Calculated properties

With r²SCAN, we obtain for NbNi4Pd [F-43m] an average Nb Bader charge of 1.45 e, an average Ni Bader charge of -0.24 e and an average Pd Bader charge of -0.50 e. With r²SCAN, we obtain for NiCr2S4 [Fd-3m] an average Ni Bader charge of 0.72 e, an average Cr Bader charge of 1.39 e and an average S Bader charge of -0.88 e. Calculations on Hg₂Cs₃Cl₂F₅ [I4/mmm] with r2SCAN+rVV10 yield an average Cs Bader charge of 0.89 e, an average Hg Bader charge of 1.20 e, an average Cl Bader charge of -0.64 e and an average F Bader charge of -0.76 e. Calculations on Au₃Ag₄Pd₂ [C2/m] with r²SCAN yield an average Pd Bader charge of -0.05 e, an average Ag Bader charge of 0.19 e and an average Au Bader charge of -0.22 e. With r²SCAN, we obtain for Sn₂AlSc₆ [P6̄2m] an average Sc Bader charge of 1.28 e, an average Al Bader charge of -2.83 e and an average Sn Bader charge of -2.43 e. With r2SCAN+rVV10, we obtain for CaCs₂I₃Br [Immm] an average Cs Bader charge of 0.84 e, an average Ca Bader charge of 1.52 e, an average I Bader charge of -0.80 e and an average Br Bader charge of -0.82 e. With r²SCAN, we obtain for AuAg₂Pd [I4/mmm] an average Pd Bader charge of -0.10 e, an average Ag Bader charge of 0.18 e and an average Au Bader charge of -0.27 e. Calculations on HfZrNb2Ge2 [I4mm] with r²SCAN yield an average Hf Bader charge of 1.37 e, an average Zr Bader charge of 1.38 e, an average Nb Bader charge of 0.37 e and an average Ge Bader charge of -1.75 e. With r²SCAN, we obtain for ScRhAgIn [F-43m] an average Sc Bader charge of 1.59 e, an average Rh Bader charge of -1.25 e, an average Ag Bader charge of -0.60 e and an average In Bader charge of 0.26 e. With r²SCAN, we obtain for pyrochlore Ru₂Nd₂O₇ an average Nd Bader charge of 2.23 e, an average Ru Bader charge of 1.89 e and an average O Bader charge of -1.17 e. Calculations on MoW₄Ta₂ [R3̄m] with r²SCAN yield an average Ta Bader charge of 0.74 e, an average W Bader charge of -0.29 e and an average Mo Bader charge of -0.30 e. Calculations on RbTl3Cl4 [Cmmm] with r2SCAN+rVV10 yield an average Rb Bader charge of 0.85 e, an average Tl Bader charge of 0.73 e and an average Cl Bader charge of -0.76 e. With r²SCAN, we obtain for Be₅Zr [P6/mmm] an average Zr Bader charge of 1.38 e and an average Be Bader charge of -0.28 e. With r²SCAN, we obtain for BaB₂S₆ [Cmce] an average Ba Bader charge of 1.56 e, an average B Bader charge of 1.65 e and an average S Bader charge of -0.81 e. With r2SCAN+U, we obtain for Sr3BiFe2O9 [P-3m1] an average Sr Bader charge of 1.64 e, an average Bi Bader charge of 2.60 e, an average Fe Bader charge of 1.97 e and an average O Bader charge of -1.27 e. Calculations on Pt₂FrS₃ [R3̄m] with r2SCAN+rVV10 yield an average Fr Bader charge of 0.83 e, an average Pt Bader charge of 0.27 e and an average S Bader charge of -0.46 e. With r²SCAN, we obtain for GaNdGe₂O₇ [P2₁/c] an average Nd Bader charge of 2.31 e, an average Ga Bader charge of 2.03 e, an average Ge Bader charge of 2.48 e and an average O Bader charge of -1.33 e. Calculations on Mg₂KRb₂F₇ [I4/mmm] with r²SCAN yield an average Rb Bader charge of 0.89 e, an average K Bader charge of 0.89 e, an average Mg Bader charge of 1.79 e and an average F Bader charge of -0.89 e. With r²SCAN, we obtain for L21 AlHfRh₂ an average Rh Bader charge of -1.66 e, an average Hf Bader charge of 1.74 e and an average Al Bader charge of 1.58 e. With r²SCAN, we obtain for Be₁₃Tm [Fm3̄c] an average Tm Bader charge of 1.55 e and an average Be Bader charge of -0.12 e. With r2SCAN+U, we obtain for CaScPuO6 [P-31c] an average Ca Bader charge of 1.67 e, an average Sc Bader charge of 2.09 e, an average Pu Bader charge of 2.75 e and an average O Bader charge of -1.08 e. Calculations on Ti3Mn2 [P4/mmm] with r²SCAN yield an average Ti Bader charge of 0.80 e and an average Mn Bader charge of -1.20 e. With r2SCAN+rVV10, we obtain for Nb₆LaRbCl₁₈ [R3] an average Rb Bader charge of 0.89 e, an average La Bader charge of 2.13 e, an average Nb Bader charge of 1.39 e and an average Cl Bader charge of -0.63 e. Calculations on GaCo₄Fe₇ [P1̄] with r²SCAN yield an average Fe Bader charge of 0.12 e, an average Co Bader charge of -0.19 e and an average Ga Bader charge of -0.06 e.